Calculated properties

InGe14Si3 (P31m, trigonal), closely spaced impurity pair by GGA-PBEsol (remark: doubtful: the reference from which the result counts may be unsound) => pair binding energy (negative = bound) 0.391 eV